DFT results

formula, symmetry, case, theory, remark, result
Au₂Ba(110), No. 141, film 4.7 angstroms in thickness, DFT-r2SCAN, "doubtful: the k-mesh, or the interpolation on it, may be too coarse", N(E) within ~0.2 eV of EF 0.223 states/eV per atom
Cd4HgO5, C2/m, -, DFT-r2SCAN, -, N(E) within ~0.2 eV of EF 0.258 states/eV per atom
FeGaIr(101̄0), No. 189, film 4.1 angstroms in thickness, DFT-r2SCAN, -, N(E) within ~0.2 eV of EF 0.637 states/eV per atom; electron spin polarization in an energy window around EF -17.47 %; largest single-site spin moment (m_max) 3.290 Bohr magnetons
FeTi₂(110), No. 139, film 6.3 angstroms in thickness, HSE12, -, N(E) within ~0.2 eV of EF 0.490 states/eV per atom
HfIrNb₂O₈(100), No. 65, film 10.2 angstroms in thickness, vdW-DF2, -, N(E) within ~0.2 eV of EF 0.411 states/eV per atom
Ca₂N₂Rh(001), No. 139, film 6.1 angstroms in thickness, DFT-HSE06, -, N(E) within ~0.2 eV of EF 0.597 states/eV per atom
La₃N₆Ta₂, -, "(101) thin film, ~12 Å thick, outermost Ta replaced by V", DFT-r2SCAN, -, N(E) within ~0.2 eV of EF 0.210 states/eV per atom
As₂Ir₂Sr(100), No. 139, film 4.0 angstroms in thickness, TM, -, N(E) within ~0.2 eV of EF 0.913 states/eV per atom
Ca₂CuO₃(100), No. 71, film 9.7 angstroms in thickness, DFT (LDA), -, N(E) within ~0.2 eV of EF 0.208 states/eV per atom
CaCu₂Ga₄Y(110), No. 38, film 8.9 angstroms in thickness, HSEsol, doubtful, N(E) within ~0.2 eV of EF 0.285 states/eV per atom
orthorhombic Np(001), -, film 5.9 angstroms in thickness, DFT-HSE06, -, N(E) within ~0.2 eV of EF 1.043 states/eV per atom
AgAl₂Ti(110), No. 99, film 10.5 angstroms in thickness, DFT-r2SCAN, -, N(E) within ~0.2 eV of EF 0.565 states/eV per atom